Crystal; Space group; Case; Method; Result
delta-Ni2Al3; P-3m1; (10-10) surface, 10.5 Å film; DFT (PBE); "avg. NN distance rNN 2.411 angstrom; height difference between the highest and lowest nuclei in the film 9.134 angstrom; smallest interatomic separation 2.342 angstrom"
ZrSe3; P21/m; sheet, 1 layer; PBE+D3(BJ); "avg. NN distance rNN 2.558 angstrom; z_max − z_min of the atomic positions 6.201 angstrom; lattice parameter a 3.724 angstrom; b-axis length 5.376 angstrom"
TiPtSi(010) slab; Pnma, no. 62; 9.4 Å thin film; DFT (PBEsol); "avg. NN distance rNN 2.448 angstrom; height difference between the highest and lowest nuclei in the film 7.927 angstrom; smallest interatomic separation 2.332 angstrom"
SnSi2CGe2; Imm2; (100) surface, 5.6 Å film; DFT-LDA; "avg. NN distance rNN 2.080 angstrom; height difference between the highest and lowest nuclei in the film 4.557 angstrom; smallest interatomic separation 1.767 angstrom"
NbP(11-20) slab; P-6m2, no. 187; 11.5 Å thin film; DFT (PBEsol); "avg. NN distance rNN 2.488 angstrom; height difference between the highest and lowest nuclei in the film 9.838 angstrom; smallest interatomic separation 2.434 angstrom"
Rb4PtPdC4(11-20) slab; P-3m1, no. 164; 8.0 Å thin film; DFT (PBEsol); "avg. NN distance rNN 2.077 angstrom; height difference between the highest and lowest nuclei in the film 5.274 angstrom; smallest interatomic separation 1.272 angstrom"
AgIn(100) slab; C2/m, no. 12; 4.9 Å thin film; DFT (PBE); "avg. NN distance rNN 2.988 angstrom; height difference between the highest and lowest nuclei in the film 2.893 angstrom; smallest interatomic separation 2.961 angstrom"
YScInN3(110) slab; I4mm, no. 107; 9.5 Å thin film; DFT (PBE); "avg. NN distance rNN 2.254 angstrom; height difference between the highest and lowest nuclei in the film 7.199 angstrom; smallest interatomic separation 2.157 angstrom"